Calculated properties

compound	space group	method	remark	result
MgMnHfS4	Imma	r²SCAN	-	mean Bader atomic volume of magnesium 6.6 Å³; mean Bader atomic volume of manganese 11.5 Å³; mean Bader atomic volume of hafnium 12.3 Å³; mean Bader atomic volume of sulfur 29.8 Å³
K<sub>3</sub>NdP<sub>2</sub>S<sub>8</sub>	P2<sub>1</sub>/c	r²SCAN+rVV10 shifted to the HSE06 gap	4f levels left out	optical absorption edge at 1 μm⁻¹ (direct transitions only) 3.82 eV; calculated excess of the optical onset over the energy gap 0.36 eV; optical absorption edge at 10 μm⁻¹ (direct transitions only) 4.30 eV; linear absorption coefficient (direct transitions, 589 nm) 0.00 per μm; η<sub>max</sub> of an ideal 0.5 μm thick solar cell (direct transitions only) 0.4 %
BaNiSi	Pnma	r²SCAN	-	mean Bader atomic volume of barium 28.6 Å³; mean Bader atomic volume of nickel 18.4 Å³; mean Bader atomic volume of silicon 26.9 Å³
K<sub>3</sub>Tl<sub>3</sub>SnBr<sub>8</sub>	R-3m	r²SCAN+rVV10	-	calculated E<sub>g</sub>^dir 3.21 eV; calculated E<sub>g</sub> (with SOC) 3.01 eV